Computed values

Ta [Im-3m], in compression along [111], other stresses relaxed by r2SCAN → volumetric strain (expansion positive) under 0.8% compressive strain -0.2 %, volumetric strain (expansion positive) under 2% compressive strain -0.6 %, volumetric strain (expansion positive) under 4% compressive strain -1.1 %, volumetric strain (expansion positive) under 6% compressive strain -1.3 %, volumetric strain (expansion positive) under 8% compressive strain -1.8 %
non-crystalline Ta$_{2}$O$_{5}$ with 4.7 surface OH groups per square nanometer, reaction MoCl5 → MoCl4* + Cl* at a full inhibitor layer of butanethiol (bound by BuSH + OH* → C4H9S* + H2O; 3.1 per nm²), 1.27 nm² cell, gas at 10 Pa by transition-state theory on HSE06-D3(BJ)//r²SCAN+rVV10 (remark: not checked against measurements; an unconfirmed saddle; one patch of a glass that a learned potential made; the slab has a lower form; with estimated vibrations) → log10[k(400 °C)/s⁻¹] for the adsorbed precursor state reacting 9.1
[Co(C$_{3}$H$_{4}$N$_{2}$)(H$_{2}$O)$_{5}$]2+ cation in aqueous media, octahedral, quartet, ligand bound by 1 ring N, protonated at ring N; ligand, in any protonation state: pyrazole by ωB97M-V/SMD//B3LYP-D4 with no outer waters → IAO partial charge of Co 1.42 e, intrinsic atomic orbital charge on the pyrazole ligand 0.12 e, average IAO charge per water ligand 0.09 e, partial charge on the most positive H atom from intrinsic atomic orbital analysis 0.435 e, Co atomic spin density 2.79
hydrogenated amorphous silicon carbide (SiC:H) with 42% H (modelled as Si40C44H60), reaction Si-H + HF → Si-F + H2 of one molecule with one Si-H bond, lowest found in a search over such bonds by r²SCAN on r²SCAN+rVV10 geometries (remark: barely checked against measurements; the glass is a bond-switching model; probably about 0.2 eV too low, to judge by coupled cluster on molecules) → energy of the transition state with respect to the separated reactants (free molecule and glass) 0.91 eV